compound  symmetry  system  functional  remark  result
bare W(110)  -  Mo(CO)6 adsorbed on a full inhibitor layer of (dimethylamino)trimethylsilane (bound by SiMe3(NMe2) → SiC5H14N* + ½ H2; 2.0 per nm²), 1.48 nm² cell  r²SCAN+rVV10  not checked against measurements; it binds more strongly between the inhibitors  molecular adsorption energy, E(surface + molecule) − E(surface) − E(molecule) -0.47 eV
the second transition state in the aqueous oxidation of the Si-C bond of Si(OH)3-CH3 (a cluster model of a low-k organosilicate) by H2SO5  -  3 further explicit waters, etchant at 1 mol/L, its parts already together, multistep oxidation; at this point: C-O forms, Si-C breaks, O-O breaks and 2 H transfers  ωB97M-V/SMD//B3LYP-D4  probably too high, as this functional overestimates saddles with a long O-O bond  Si-C Wiberg bond order (bond to the leaving group) 0.52; central Si atomic charge (IAO) 1.82 e; IAO atomic charge on the departing C atom -0.81 e
amorphous In-Ga-Zn-O (In:Ga:Zn = 4:1:1)  -  In atom (bonded to 6 O; 3.94 Å from the defect) at an O vacancy (charge 0; the missing O was bonded to 3 In and 1 Zn; nearest metals Zn at 1.9 Å, In at 2.0 Å, In at 2.1 Å, In at 2.3 Å and In at 3.7 Å)  HSE06 on r²SCAN geometries  such values missed their lab check, which had only other elements; a learned potential made the glass; it may ionize in a larger cell  QCC C_Q for In-115 -310 MHz
amorphous In-Ga-Zn oxide (In:Ga:Zn = 2:1:1)  -  O atom (bonded to 2 In, 1 Ga and 1 Zn; 3.04 Å from the defect) at interstitial H (charge -1; as a hydroxyl; nearest metals In at 2.7 Å, In at 2.8 Å, In at 2.9 Å, Ga at 2.9 Å and Ga at 2.9 Å)  HSE06 on r²SCAN geometries  such values missed their lab check; a learned potential made the glass; metals trap two of the electrons, and in HSE06 such forms are almost never as stable as charge +1; includes a lasting rearrangement of the glass  ¹⁷O C_Q -3.33 MHz
gas-phase dissociative electron attachment e⁻ + BH2(iPr) → BH2 + iPr⁻  -  -  B2GP-PLYP-D3(BJ)//ωB97X-D3(BJ)  not checked against measurements  minimum energy thermochemically required for the reaction at 0 K 4.41 eV
a shorted capacitor of polar (Pca21) Hf0.5Zr0.5O2 (001) between Ti-ended TiN(111) electrodes  -  8 cation planes thick, ordered alloy, rock-salt TiN strained to fit the film, abrupt single-domain model, polarization counted from cubic fluorite, with 1 O removed for each outermost cation at its top interface, at the top electrode  spin-polarized r²SCAN+rVV10 on geometries relaxed without spin  the same calculation in r2SCAN+rVV10 missed its lab check; a band edge is near the Fermi level in r2SCAN+rVV10, so carriers may spill into the film; includes any change in the interface's bonding  Φ_n(P away from electrode) − Φ_n(P toward electrode) 0.91 eV
Rh(CH2CHCH)* → Rh* + CH2CHCH* on the Al/Rh-terminated (110) surface of RhAl  -  -  rev-vdW-DF2  this method missed its lab check  barrier height from the adsorbed reactant to the transition state 0.94 eV
LiGe  #88  r2SCAN structure  r²SCAN+SOC  its Fermi surface is small, so slight doping could change this greatly  ballistic conductance per unit area across the (001) plane 0.0424 ×10¹⁵ S/m²; ballistic conductance per unit area across the (100) plane 0.0489 ×10¹⁵ S/m²; ballistic conductance per unit area across the (110) plane 0.0494 ×10¹⁵ S/m²; ballistic conductance per unit area across the (101) plane 0.0456 ×10¹⁵ S/m²; ballistic conductance per unit area across the (111) plane 0.0465 ×10¹⁵ S/m²